Substitutional nitrogen on the oxygen site (site 1 of 3) in WO3 (Pbcm) (1 of 24 replaced) was studied in HLE16, where its computed gap between filled and empty levels equals 0.488 eV.
Substitutional nitrogen on the oxygen site (site 3 of 6) in AuCsI4O12 (C2) (2.78% N substitution) was studied in GGA-PBEsol, where its computed gap between filled and empty levels equals 1.004 eV.
A neutral vacancy on the tellurium sublattice (site 5 of 5) in Sn3Ge5Se3Te5 (Pm) (32-site supercell) was studied in GGA-PBEsol, where its computed gap between filled and empty levels equals 0.000 eV.
A neutral vacancy on the germanium sublattice (site 4 of 7) in ordered Ge0.875Si0.125 (Pm) (32-site supercell) was studied in optPBE-vdW, where its computed gap between filled and empty levels equals 0.000 eV.
Within DFT-LDA, substitutional selenium on the sulfur site in ordered HgS0.5Te0.5 (I-42d) (1 of 8 replaced) is found to have a computed gap between filled and empty levels of 0.000 eV.
MoNb5Ta2AsP7 (P1) (well-separated dopants) was studied in HSE, where its computed gap between filled and empty levels equals 0.000 eV.
Substitutional iodine on the sulfur site (site 1 of 2) in In2Cu2S3Te (C2) (8.33% I substitution) was studied in r²SCAN, where its computed gap between filled and empty levels equals 0.000 eV.
Substitutional arsenic on the nitrogen site (site 2 of 4) in Ga7N4P3 (Cm) (1 of 12 replaced) was studied in HSE, where its computed gap between filled and empty levels equals 0.000 eV.